Simulation summary

Crystal & Case & Method & Remark & Mean length of the bonds involved in the stretch [angstrom] \\
\hline
α-cristobalite SiO2(101) with 4.9 single silanols per nm² & band of the C-C stretch of CH2 bonded to C and O (mixed with the rock of CH2 bonded to C and O; one mode per cell) at the reacting site after the step O-HfCl3* + glycol → O-HfCl2(OCH2CH2OH)* + HCl (earlier: HfCl4 binds at O-H and loses Cl as HCl), 1.6 nm² cell & rev-vdW-DF2 & the product may have lower forms & 1.517 \\